Calculated properties

With transition-state theory on optB88-vdW//r2SCAN+rVV10, we obtain for MoCl5 adsorbed on a full inhibitor layer of hexanethiol (bound by HexSH → C6H13* + S* + ½ H2; 2.6 per nm²) on bare Mo(110) (1.54 nm² cell, gas at 10 Pa) (remark: not checked against measurements; the adsorbed precursor is ionized, so this holds only at about one per cell; with estimated vibrations) a log10 of the equilibrium fractional coverage by the intact molecule, ignoring reactions (400 °C) of -0.2.